Calculated properties

With r2SCAN+D3(BJ), we obtain for Ta3TeS (space group Cmcm) a density of states within about 0.4 eV of the Fermi level of 0.554 states/eV per atom, a highest zone-centre vibration of the computed cell of 302.7 cm⁻¹ and an energy of mixing from Ta3Te2 and Ta3S2 in the I4/mmm structure of -7.897 meV/atom.